Tin-119 Mössbauer spectra of cubic O₆SnSr₂Zr (space group #225) was studied in r2SCAN, where its Sn isomer shift δ (vs. CaSnO₃ or SnO₂) equals -0.01 mm/s and its quadrupolar splitting for Sn equals 0.00 mm/s.